DFT results

When BaSr2In2Sb4 [C2/m] is calculated with r²SCAN+rVV10, the reflectance (450 nm) is 44 %, the reflectance (550 nm) is 42 %, the reflectance (633 nm) is 41 % and the reflectance (650 nm) is 41 %.
When Ba3Np2PuO9 [C2/m] is calculated with r²SCAN shifted to the HSE06 gap, the refractive index at long wavelengths is 2.03, the electronic permittivity is 4.12, the refractive index at 589 nm is 2.08, the birefringence at long wavelengths is 0.050, the birefringence at 589 nm is 0.076 and the Abbe number is 24.
We ran r²SCAN+U+rVV10 on Cs2KNiBr6 [P-3m1] and found that its states at the Fermi level is 0.22 per eV per atom.
When MnNi14Cu [P4/mmm] is calculated with r²SCAN, the magnetisation is 0.91 T and the spin polarisation at Fermi level is -70 %.
We ran r²SCAN + spin-orbit coupling on Na3BN2 [P21/c] and found that its valence spin splitting is 0.00 meV, its valence spin splitting coefficient α is 0.00 eV Å, its conduction spin splitting is 0.00 meV and its conduction spin splitting coefficient α is 0.00 eV Å.
We ran r²SCAN on HfTiCu2 [Pmmn] and found that its sizes of spin moments (with spin-orbit coupling, Hf) is 0.18 μB, its sizes of spin moments (with spin-orbit coupling, Ti) is 0.81 μB and its net spin moment (with spin-orbit coupling) is 1.53 μB per formula unit.
When ScCrPd6 [P4/mmm] is calculated with r²SCAN, the log moment slope with log volume is 0.55 and the hydrostatic bulk modulus is 161 GPa.
We ran r²SCAN on Sc6SbAs5 [C2/m] and found that its mean interband ε2 from 800 to 2500 nm is 8.9.
When Rh4PdPt3 [C2/m] is calculated with r²SCAN, the net magnetic moment is 0.00 μB/atom.
We ran r²SCAN on WRu2Ir [Ama2] and found that its unscreened plasma energy of free electrons is 4.73 eV, its least unscreened plasma energy over polarisations is 4.50 eV, its sunlight absorbed by an opaque piece is 37 %, its daylight through a 10 nm film is 9 %, its width of hyperbolic range is 0.00 eV and its mean interband ε2 from 800 to 2500 nm is 47.
When CaEuAu2Ge2 [Imm2] is calculated with r²SCAN, the mean Bader basin volume (Ca) is 13.5 Å³, the mean Bader basin volume (Eu) is 19.2 Å³, the mean Bader basin volume (Au) is 26.8 Å³ and the mean Bader basin volume (Ge) is 21.8 Å³.
When Li2ZrWN4 [Pmn21] is calculated with r²SCAN shifted to the HSE06 gap, the refractive index at 589 nm (along a) is 2.84, the refractive index at 589 nm (along b) is 2.51 and the refractive index at 589 nm (along c) is 2.67.
When La2MnNi9 [Cmmm] is calculated with r²SCAN, the nearest neighbours (Ni–Ni) is 2.44 Å, the nearest neighbours (Mn–Ni) is 2.49 Å and the nearest neighbours (La–Ni) is 2.84 Å.
We ran r²SCAN+U on NaMnF3 [R3c] and found that its hole mass (in the ab plane) is 37 m_e and its hole mass (along c) is 29 m_e.
When HfFe6Zn6 [Immm] is calculated with r²SCAN, the states at the Fermi level is 0.53 per eV per atom.
We ran r²SCAN+rVV10 on Sr2CaAuN [P4/mmm] and found that its states at the Fermi level per eV per atom of its element (Sr 4d) is 0.47, its states at the Fermi level per eV per atom of its element (Ca 3d) is 0.36, its states at the Fermi level per eV per atom of its element (Au 5d) is 0.027 and its states at the Fermi level per eV per atom of its element (N 2p) is 0.16.
When VPd7 [I4/mmm] is calculated with r²SCAN, the states at the Fermi level is 1.09 per eV per atom.
When Ca3IrIn3Sn2 [P-62m] is calculated with r²SCAN, the states at Fermi level with spin-orbit coupling is 0.68 per eV per atom.
We ran r²SCAN on TaPtZn [P-62m] and found that its quadrupole coupling size (Zn) is 10.6 MHz and its highest NQR line (Zn) is 3.16 MHz.
When BaMgPt [Pnma] is calculated with r²SCAN, the calculated band gap with spin-orbit coupling is 0.00 eV.
We ran r²SCAN on CuPtSbSe3 [P212121] and found that its mean Bader basin volume (Cu) is 14.5 Å³, its mean Bader basin volume (Pt) is 21.5 Å³, its mean Bader basin volume (Sb) is 24.1 Å³ and its mean Bader basin volume (Se) is 24.7 Å³.
We ran r²SCAN on CaCdSn [P-62m] and found that its interband ε2 (0.5 eV) is 4.6, its interband ε2 (0.75 eV) is 5.4, its interband ε2 (1 eV) is 8.2, its interband ε2 (1.25 eV) is 16, its interband ε2 (1.5 eV) is 37 and its interband ε2 (2 eV) is 35.
We ran r²SCAN on BaRhIn4 [Pmma] and found that its nearest neighbours (Rh–In) is 2.60 Å and its nearest neighbours (Ba–Rh) is 3.41 Å.
We ran r²SCAN on Ba2AgZn3Al4 [P-4m2] and found that its electrons per atom (filled shells, Al 3p) is 2.9 and its band centre from the Fermi level (filled shells, Al 3p) is -2.17 eV.
We ran r²SCAN on the 119Sn Mössbauer spectrum of Ba2CuAu3Sn4 [P-4m2] and found that its mean isomer shift against CaSnO3 or SnO2 is 2.07 mm/s.
We ran r²SCAN+U shifted to the HSE06 gap on Li3Mn2FeO6 [C2/m] and found that its refractive index at long wavelengths is 2.14, its electronic permittivity is 4.56, its refractive index at 589 nm is 2.28, its birefringence at long wavelengths is 0.390, its birefringence at 589 nm is 0.550 and its onset of direct absorption at 1 per μm is 2.41 eV.
When Sc5Mg4Ga [P4/mmm] is calculated with r²SCAN, the volume is 22.2 Å³/atom.
When TiGeVO6 [P42nm] is calculated with r²SCAN+U, the mean Bader basin volume (Ti) is 6.8 Å³, the mean Bader basin volume (Ge) is 6.0 Å³, the mean Bader basin volume (V) is 6.8 Å³ and the mean Bader basin volume (O) is 11.5 Å³.
When Nb3V2Mo3 [Immm] is calculated with r²SCAN, the mean Bader basin volume (Nb) is 15.5 Å³, the mean Bader basin volume (V) is 12.6 Å³ and the mean Bader basin volume (Mo) is 18.5 Å³.
When Ca6AuN3Br2 [P-3m1] is calculated with r²SCAN, the formation energy is -1.39 eV/atom.
We ran r²SCAN on NaFeIO6 [P312] and found that its formation energy is -0.98 eV/atom.
When BaRh2In2 [I4/mmm] is calculated with r²SCAN, the permittivity at 633 nm (ε1) is -5.9 and the permittivity at 633 nm (ε2) is 14.